Simulation summary

r2SCAN meta-GGA gives Pd7 Zr3 in C2/m a unscreened plasma energy of free electrons of 2.72 eV, a least unscreened plasma energy over polarisations of 1.50 eV, a lowest plasmon of 9.88 eV, a sunlight absorbed by an opaque piece of 46 %, a daylight through a 10 nm film of 18 % and a width of hyperbolic range of 0.00 eV.
r2SCAN meta-GGA predicts that Mo1 V1 Zr1 in Imma has a unscreened plasma energy of free electrons of 4.21 eV, a least unscreened plasma energy over polarisations of 3.57 eV, a lowest plasmon of 10.33 eV, a plasmonic quality −ε1/ε2 at 633 nm of 0.05, a sunlight absorbed by an opaque piece of 36 % and a daylight through a 10 nm film of 12 %.
r2SCAN meta-GGA gives Ga5 La2 Pd4 in Fmmm a unscreened plasma energy of free electrons of 3.82 eV, a least unscreened plasma energy over polarisations of 2.62 eV, a lowest plasmon of 13.19 eV, a plasmonic quality −ε1/ε2 at 633 nm of 0.17, a sunlight absorbed by an opaque piece of 41 % and a daylight through a 10 nm film of 30 %.
r2SCAN meta-GGA gives Ga2 Ru1 Sc3 in P4/mmm a unscreened plasma energy of free electrons of 3.89 eV, a least unscreened plasma energy over polarisations of 3.83 eV, a lowest plasmon of 14.08 eV, a sunlight absorbed by an opaque piece of 45 %, a daylight through a 10 nm film of 17 % and a width of hyperbolic range of 0.00 eV.
r2SCAN meta-GGA predicts that Au1 Nb1 in P4/mmm has a unscreened plasma energy of free electrons of 6.90 eV, a least unscreened plasma energy over polarisations of 5.52 eV, a lowest plasmon of 13.29 eV, a plasmonic quality −ε1/ε2 at 633 nm of 0.37, a sunlight absorbed by an opaque piece of 34 % and a daylight through a 10 nm film of 27 %.
r2SCAN+rVV10 predicts that LaSe2 (lanthanum diselenide) in P4/nmm has a unscreened plasma energy of free electrons of 4.97 eV, a least unscreened plasma energy over polarisations of 0.17 eV, a lowest plasmon of 2.12 eV, a width of clear window above plasmon of 0.00 eV, a sunlight absorbed by an opaque piece of 51 % and a daylight through a 10 nm film of 81 %.
r2SCAN meta-GGA gives Ge3 Ir4 Si1 Y2 in P-4m2 a unscreened plasma energy of free electrons of 3.94 eV, a least unscreened plasma energy over polarisations of 2.25 eV, a lowest plasmon of 19.10 eV, a plasmonic quality −ε1/ε2 at 633 nm of 0.02, a sunlight absorbed by an opaque piece of 45 % and a daylight through a 10 nm film of 29 %.
r2SCAN meta-GGA predicts that Al1 Ga5 Ti6 in C2/m has a unscreened plasma energy of free electrons of 4.55 eV, a least unscreened plasma energy over polarisations of 4.00 eV, a lowest plasmon of 15.95 eV, a sunlight absorbed by an opaque piece of 46 %, a daylight through a 10 nm film of 27 % and a width of hyperbolic range of 0.00 eV.